Computed values

Within SevenNet-0 (machine-learned potential), IrPtO4 (space group P-421m) is found to have a cell volume per atom of 11 A^3/atom. Within PET-OMat-S (machine-learned potential), the (010) FeNiB surface (space group Ima2) (10.0 Å thick film) is found to have a surface formation energy of 2.8 J/m^2. Within rev-vdW-DF2, a freestanding sheet of ordered MoSe$_{1.25}$S$_{0.75}$ (space group Cm) (1L) is found to have a cleavage energy E$_{cl}$ of 0.4 J/m^2. the (100) ScBSe$_3$ surface (space group I$\bar{4}$m2) (7.2 Å thick film) was studied in DFT-LDA, where its electronic density of states near the Fermi level (within about 0.2 eV) equals 0.150 states/eV per atom. Within DFT (PBE), Ga$_2$AlAs$_3$ (space group Imm2) is found to have a cell volume per atom of 24 A^3/atom. When La2O3 (P-3m1) is measured, a = 3.938, c = 6.136 Å (P-3m1, 298 K) and the density is 6560 kg/m³. hexagonal La$_2$O$_3$ was studied in DFT (PBEsol), where its unit-cell edge length a equals 3.905 Å, its c equals 6.036 Å, its ρ$_{calc}$ equals 6.789 g/cm³, its avg. NN distance r$_{NN}$ equals 2.418 Å and its min. internuclear distance equals 2.348 Å. A F dopant on an O site (site 3 of 3) in a sheet of SbAsO$_4$ (sublattice concentration 1/16) was studied in DFT (PBEsol), where its CBM depth below vacuum equals 5.2 eV. When GaAs (F-43m) is measured, the ionisation energy is 5.47 eV (vacuum-cleaved surface). the (10$\bar{1}$0) wurtzite GaAs surface (10.5 Å thick film) was studied in r2SCAN meta-GGA, where its valence band maximum below the vacuum level equals 5.1 eV. ordered Sn$_{0.6}$Si$_{0.4}$ (space group Cm) was studied in GFN1-xTB (tight binding), where its cell volume per atom equals 29 A^3/atom. Within r2SCAN meta-GGA, a sheet of WTe2 is found to have a work function Φ of 4.5 eV. When bulk FeAsS (P21/c) is measured, the band gap is 0.78 eV. The (001) surface of FeAsS (space group P21/c) (5.3 Å film) was studied in DFT (PBEsol) (remark: doubtful: the gap is so narrow that the bands may be crossed or inverted), where its calculated bandgap energy equals 0.0 eV. Within PET-OMAD-S+D3(BJ) (machine-learned potential), ordered AlP$_{0.5}$Sb$_{0.5}$ (space group R3m) is found to have a cell volume per atom of 24 A^3/atom.